First-principles data

With PET-OMAD-S (machine-learned potential), we obtain for ordered Mg0.5Zn0.5GeAs2 (I-4, No. 82) an arithmetic mean of the Voigt and Reuss shear moduli of 28.02 GPa, an E_VRH of 72.59 GPa, an ω_max(Γ) of the simulation cell of 301.1 cm^-1, a mixing enthalpy with respect to I-42d MgGeAs2 and I-42d ZnGeAs2 of 11.73 meV/atom, a Poisson's ratio ν_H in the Hill approximation of 0.295 and a polycrystalline longitudinal elastic wave velocity v_l of 4.522 km s⁻¹.
Calculations on Rh3Ga (P63/mmc) with PET-MAD-S 1.6 (machine-learned potential) yield an arithmetic mean of the Voigt and Reuss shear moduli of 50.87 GPa, an E_VRH of 141.8 GPa, a C11 of 320.5 GPa, a C12 of 179.7 GPa, a C13 of 156.3 GPa and a C33 of 378.8 GPa.
Calculations on Fr3CsBr4F4 (Amm2, No. 38) with PET-MAD-S 1.6 (machine-learned potential) yield an arithmetic mean of the Voigt and Reuss shear moduli of 8.63 GPa, an E_VRH of 23.19 GPa, a Poisson's ratio ν_H in the Hill approximation of 0.343, a polycrystalline longitudinal elastic wave velocity v_l of 2.632 km s⁻¹, a S-wave velocity of the polycrystalline material of 1.286 km s⁻¹ and a Debye temperature from elastic constants of 135.8 K.
With PET-OMAD-S (machine-learned potential), we obtain for Ag2CuAl6 (P-3m1, No. 164) an arithmetic mean of the Voigt and Reuss shear moduli of 33.34 GPa, an E_VRH of 88.85 GPa, a C11 of 135.7 GPa, a C12 of 68.25 GPa, a C13 of 60.92 GPa and a C33 of 143.7 GPa.
Calculations on Y3PdGa2 (P4/mmm) with PET-OMat-S (machine-learned potential) yield an arithmetic mean of the Voigt and Reuss shear moduli of 26.86 GPa, an E_VRH of 71.36 GPa, a C11 of 97.15 GPa, a C12 of 57.55 GPa, a C13 of 61.24 GPa and a C33 of 75.13 GPa.
Calculations on RbIrSe2 (R-3m, No. 166) with PET-OMat-S+D3(BJ) (machine-learned potential) yield an arithmetic mean of the Voigt and Reuss shear moduli of 34.21 GPa, an E_VRH of 86.08 GPa, a C11 of 138.6 GPa, a C12 of 34.91 GPa, a C13 of 36.38 GPa and a C33 of 69.11 GPa.
Experiment gives ZrO2 (monoclinic, P21/c) at ambient pressure a shear modulus of 96.5 GPa. Experiment gives ZrO2 (tetragonal, P42/nmc) at ambient pressure a Young's modulus of 214 GPa (ceramic, unirradiated, near-surface layer, nanoindentation). Calculations on ZrO2 (P4_2/nmc, No. 137) (at 20 GPa) with r²SCAN yield an arithmetic mean of the Voigt and Reuss shear moduli of 120.4 GPa, an E_VRH of 317.2 GPa, a C11 of 494.6 GPa, a C12 of 306.9 GPa and a C13 of 134.3 GPa.
With MACE-MPA-0 (machine-learned potential), we obtain for TiRh4Al3 (I4/mmm, No. 139) an arithmetic mean of the Voigt and Reuss shear moduli of 77.83 GPa, an E_VRH of 207.0 GPa, a C11 of 316.8 GPa, a C12 of 116.5 GPa, a C13 of 168.9 GPa and a C33 of 285.9 GPa.
Calculations on Ni2CuAl5 (Pm, No. 6) with MACE-MPA-0 (machine-learned potential) yield an arithmetic mean of the Voigt and Reuss shear moduli of 39.43 GPa, an E_VRH of 106.9 GPa, a Poisson's ratio ν_H in the Hill approximation of 0.355, a polycrystalline longitudinal elastic wave velocity v_l of 6.005 km s⁻¹, a S-wave velocity of the polycrystalline material of 2.845 km s⁻¹ and a Debye temperature from elastic constants of 400.7 K.
With PET-OMAD-S (machine-learned potential), we obtain for ordered MgTe0.5Se0.5 (P-4m2, No. 115) an arithmetic mean of the Voigt and Reuss shear moduli of 10.91 GPa, an E_VRH of 29.91 GPa, an ω_max(Γ) of the simulation cell of 289.3 cm^-1, a mixing enthalpy with respect to F-43m MgTe and F-43m MgSe of 15.36 meV/atom, a Poisson's ratio ν_H in the Hill approximation of 0.370 and a polycrystalline longitudinal elastic wave velocity v_l of 3.846 km s⁻¹.
With rVV10, we obtain for CoAsS4 (C2/m) an arithmetic mean of the Voigt and Reuss shear moduli of 29.83 GPa, an E_VRH of 74.08 GPa and a Poisson's ratio ν_H in the Hill approximation of 0.242.
With PET-OMAD-S (machine-learned potential), we obtain for Y2PdCd (P4/mmm, No. 123) an arithmetic mean of the Voigt and Reuss shear moduli of 29.07 GPa, an E_VRH of 77.25 GPa, a C11 of 108.8 GPa, a C12 of 59.39 GPa, a C13 of 61.03 GPa and a C33 of 96.76 GPa.
Calculations on TiSiO4 (P6_3mc, No. 186) with GGA-PBEsol yield an arithmetic mean of the Voigt and Reuss shear moduli of 25.76 GPa, an E_VRH of 71.98 GPa, a C11 of 153.8 GPa, a C12 of 103.0 GPa and a C13 of 93.70 GPa.
With rigid-ion Morse (force field), we obtain for Ca2Ge3O8 (C2/m) an arithmetic mean of the Voigt and Reuss shear moduli of 58.37 GPa, an E_VRH of 154.9 GPa, a Poisson's ratio ν_H in the Hill approximation of 0.327, a polycrystalline longitudinal elastic wave velocity v_l of 7.021 km s⁻¹, a S-wave velocity of the polycrystalline material of 3.562 km s⁻¹ and a Debye temperature from elastic constants of 521.7 K.
With PET-MAD-S 1.6 (machine-learned potential), we obtain for Ac4AsPH4Br2 (C2/m, No. 12) an arithmetic mean of the Voigt and Reuss shear moduli of 34.35 GPa, an E_VRH of 81.43 GPa, an ω_max(Γ) of the simulation cell of 959.0 cm^-1, a mixing enthalpy with respect to P-3m1 Ac2PH2Br and P-3m1 Ac2AsH2Br of 1.530 meV/atom, a Poisson's ratio ν_H in the Hill approximation of 0.185 and a polycrystalline longitudinal elastic wave velocity v_l of 3.518 km s⁻¹.
With PET-OMAD-S (machine-learned potential), we obtain for LaZrB4 (P6/mmm, No. 191) an arithmetic mean of the Voigt and Reuss shear moduli of 263.7 GPa, an E_VRH of 563.7 GPa, a C11 of 625.3 GPa, a C12 of 149.3 GPa, a C13 of -38.49 GPa and a C33 of 589.9 GPa.